compound  symmetry  case  functional  remark  mean biaxial stress (tension positive) [GPa]
MnFe4Pt3  Pm  +2% biaxial strain in the (001) plane  SevenNet-0 (machine-learned potential)  doubtful  3.278
MgTeMoO6  P2_12_12  +3% biaxial strain in the (001) plane  r2SCAN+rVV10  -  6.201
InBi  P4/nmm  +4.5% biaxial strain in the (100) plane  DFT-PBEsol  -  1.960
Ba2MgS2Br2  I4/mmm  +2.4% biaxial strain in the (001) plane  r2SCAN+D4  -  1.967
In8Ge3  C2/m  +3.6% biaxial strain in the (001) plane  DFT-PBEsol  -  -0.682
In4GaAsSb4  Imm2  -1.6% biaxial strain in the (001) plane  DFT (r2SCAN)  -  -1.168
ζ′-Au5Sn  -  -1.5% biaxial strain in the (0001) plane  DFT (r2SCAN)  -  -2.800
CaPdBN  P4/nmm  +1% biaxial strain in the (110) plane  DFT (r2SCAN)  -  2.909
ordered In0.25Al0.75S  P6_3mc  +3% biaxial strain in the (0001) plane  rev-vdW-DF2  -  3.292
SrCaPt4Sb4  P4mm  +3% biaxial strain in the (001) plane  OFR2  -  2.208
Pb5CdSeTe5  P3m1  -2.4% biaxial strain in the (0001) plane, other dimensions held  DFT-PBEsol  -  -2.837
Ac4SiGeI4  P2/m  -1.2% biaxial strain in the (001) plane  PET-OMat-S+D3(BJ) (machine-learned potential)  -  -0.653